Calculated properties

r2SCAN+rVV10 shifted to the HSE06 gap gives NpP2O6F2 (space group C2/m) a refractive index at 589 nm (along c) of 1.60, a refractive index at 589 nm (at 10° from a) of 1.69 and a refractive index at 589 nm (at 10° from b) of 1.69.

r2SCAN+rVV10 shifted to the HSE06 gap gives CdCl8Pb2Sn (space group P2/m, monoclinic) a refractive index at 589 nm (at 32° from c) of 2.09, a refractive index at 589 nm (at 32° from a) of 2.11 and a refractive index at 589 nm (along b) of 2.13.

r2SCAN shifted to the HSE06 gap gives NaNpO5Ti (space group C2/c, monoclinic) a refractive index at 589 nm (nearly perpendicular to the bc plane) of 1.93, a refractive index at 589 nm (along b) of 1.97 and a refractive index at 589 nm (at 8° from c) of 2.09.

r2SCAN shifted to the HSE06 gap predicts that BCs2HO3 (space group Pnma, orthorhombic) has a refractive index at 589 nm (along a) of 1.64, a refractive index at 589 nm (along b) of 1.61 and a refractive index at 589 nm (along c) of 1.65.

r2SCAN shifted to the HSE06 gap gives AgCaO8S2 (space group P-1, triclinic) a refractive index at 589 nm (at 32° from b) of 1.67, a refractive index at 589 nm (at 35° from c) of 2.20 and a refractive index at 589 nm (along a) of 3.39.

r2SCAN shifted to the HSE06 gap predicts that ILi6PS5 (space group Cc, monoclinic) has a refractive index at 589 nm (nearly perpendicular to the bc plane) of 2.03, a refractive index at 589 nm (at 9° from c) of 2.04 and a refractive index at 589 nm (along b) of 2.05.

r2SCAN+rVV10 shifted to the HSE06 gap gives Ag2CuO6Se2 (space group C2/m, monoclinic) a refractive index at 589 nm (at 67° from a) of 1.97, a refractive index at 589 nm (at 23° from c) of 2.13 and a refractive index at 589 nm (along b) of 2.20.

r2SCAN+U shifted to the HSE06 gap predicts that CrFe2O24P6Ti3 (space group P1, triclinic) has a refractive index at 589 nm (at 34° from b) of 1.65, a refractive index at 589 nm (at 54° from a) of 1.82 and a refractive index at 589 nm (at 57° from b) of 1.83.

r2SCAN+rVV10 shifted to the HSE06 gap predicts that Cl6HOsTl (space group Cm, monoclinic) has a refractive index at 589 nm (at 45° from c) of 2.00, a refractive index at 589 nm (at 46° from c) of 2.15 and a refractive index at 589 nm (at 39° from b) of 2.33.

r2SCAN+rVV10 shifted to the HSE06 gap gives Br4Cs2CuI2 (space group I4/mmm, tetragonal) a refractive index at 589 nm (across c) of 2.40 and a refractive index at 589 nm (along c) of 2.76.

r2SCAN+rVV10 shifted to the HSE06 gap predicts that BaGeTe2 (space group C2/c, monoclinic) has a refractive index at 589 nm (along b) of 3.22, a refractive index at 589 nm (at 18° from a) of 3.41 and a refractive index at 589 nm (at 13° from c) of 4.09.

r2SCAN+rVV10 shifted to the HSE06 gap gives C10H16BrN2S4Sb (space group P-1, triclinic) a refractive index at 589 nm (at 38° from a) of 1.95, a refractive index at 589 nm (at 16° from c) of 2.06 and a refractive index at 589 nm (at 31° from b) of 2.17.

r2SCAN+rVV10 shifted to the HSE06 gap predicts that C16H12ClFO3S (space group P-1) has a refractive index at 589 nm (at 30° from a) of 1.70, a refractive index at 589 nm (nearly perpendicular to the ab plane) of 1.83 and a refractive index at 589 nm (at 45° from b) of 2.01.

r2SCAN+U+rVV10 shifted to the HSE06 gap gives Br3H4MnN (space group P63, hexagonal) a refractive index at 589 nm (across c) of 1.85 and a refractive index at 589 nm (along c) of 1.84.

r2SCAN+rVV10 shifted to the HSE06 gap gives In2SeTe (space group P-6m2, hexagonal) a refractive index at 589 nm (across c) of 3.17 and a refractive index at 589 nm (along c) of 3.19.

r2SCAN+rVV10 shifted to the HSE06 gap gives DyH2I4Nd (space group P-6m2, hexagonal) a refractive index at 589 nm (across c) of 2.42 and a refractive index at 589 nm (along c) of 2.39.